Computed values

| Formula | Symmetry | System | Theory | Remark | Result |
|---|---|---|---|---|---|
| (2×1)-reconstructed Ge(100) surface with each dimer capped by one OH and one H and all OH on the same side of the row | - | band of the rock of CH3 bonded to N (the 3rd highest in wavenumber of 3 such; 6 modes per cell) at the reacting site after the step O-H* + Hf(NMe2)4 → O-Hf(NMe2)3* + HNMe2, 1.3 nm² cell | rev-vdW-DF2 | the product may have lower forms | harmonic wavenumber (intensity-weighted mean) 1047 cm-1 |
| β-Si3N4 | P63/m | Si on N's site next to interstitial H, charge 0, C1 but nearly Cs symmetry, local vibrational mode: the highest of 2, mainly a stretch of Si-H | HSE06 at r²SCAN's lattice | - | harmonic wavenumber 2265 cm-1 |
| a-SiO<sub>2</sub> (4.1 OH/nm²) | - | band of the bend of OH bonded to Si (mixed with the Si-O stretch of OH bonded to Si; motion of the slab's own bonds; the lower in wavenumber of 2 such; one mode per cell) at the reacting site before the step O-H* + SiCl4 → O-SiCl3* + HCl, 1.5 nm² cell | rev-vdW-DF2 | such values missed their lab check in r2SCAN+rVV10; one small patch, and a learned potential made the glass; less sure, as it couples to atoms that were held | harmonic wavenumber 817 cm-1 |
| H-terminated Si(110) (apart from the reaction site) | - | band of the Si-H stretch of SiH bonded to two Cl and Si (one mode per cell) at the reacting site after the step SiH2Cl2(g) → SiHCl2* + H* (at two bonded surface atoms (bare Si and bare Si)), 1.3 nm² cell | r²SCAN+rVV10 | the product may have lower forms | harmonic wavenumber 2251 cm-1; anharmonic wavenumber (Morse estimate) 2172 cm-1; harmonic wavenumber with D in place of H 1620 cm-1 |
| a-Ta<sub>2</sub>O<sub>5</sub> (4.7 OH/nm²) | - | band of the Ta-O stretch of OH bonded to Ta (the higher in wavenumber of 2 such; 3 modes per cell), 1.3 nm² cell | PBEsol | such values missed their lab check in r2SCAN+rVV10; one small patch, and a learned potential made the glass | harmonic wavenumber (intensity-weighted mean) 706 cm-1 |
| corundum (aluminium oxide) | - | H interstitial defect (H<sub>i</sub>), charge +1, C1 symmetry, local vibrational mode: the 2nd highest of 3, a bend or wag of H across its bond to O | r²SCAN | - | harmonic wavenumber 1295 cm-1; harmonic wavenumber (D in place of the defect's H) 949 cm-1 |
| gaseous Ge(O)H | - | name: hydridooxogermanium | ωB97X-D3(BJ) | - | harmonic wavenumber (mode 1 of 3 in ascending order) 478 cm-1; harmonic wavenumber (mode 2 of 3 in ascending order) 930 cm-1; harmonic wavenumber (mode 3 of 3 in ascending order) 1833 cm-1 |
| hydroxylated monoclinic HfO<sub>2</sub>(-111) with terminal and bridging OH densities of 2.3 and 2.3 nm⁻² respectively | - | band of the antisymmetric deformation of CH3 bonded to C (2 modes per cell) at the reacting site after the step O-H* + ZnEt2 → O-ZnEt* + C2H6, 1.3 nm² cell | rev-vdW-DF2 | such values missed their lab check in r2SCAN+rVV10; the product may have lower forms | harmonic wavenumber (intensity-weighted mean) 1447 cm-1 |
| AlN(0001) with NH<sub>2</sub> and NH<sub>3</sub> coadsorbed in a 3:1 ratio and occupying all top-layer Al sites | - | band of the antisymmetric N-H stretch of hydrogen-bonded NH3 bonded to Al (3 modes per cell), 1.0 nm² cell | rev-vdW-DF2 | the slab has an unscreened polarization field | harmonic wavenumber (intensity-weighted mean) 3196 cm-1 |
| wurtzite gallium(III) nitride | - | N–H defect pair (N<sub>i</sub>–H<sub>i</sub>), charge +1, C1 symmetry, local vibrational mode: the 6th highest of 7, in a phonon gap | r²SCAN | its lab check passed, but had no case like this | harmonic wavenumber 458 cm-1; harmonic wavenumber (D in place of the defect's H) 446 cm-1; harmonic wavenumber (¹⁵N in place of ¹⁴N at the defect's N) 450 cm-1; harmonic wavenumber (¹⁵N in place of ¹⁴N at an N 1.34 Å from the defect's N) 455 cm-1 |
| 4H-silicon carbide | P6<sub>3</sub>mc, hexagonal | C–Al defect pair (C<sub>i</sub>–Al<sub>Si</sub>), 4H polytype, charge +1, Cs symmetry, local vibrational mode: the only one, mainly a stretch of C-C | HSE06 at r²SCAN's lattice | - | harmonic wavenumber 1899 cm-1 |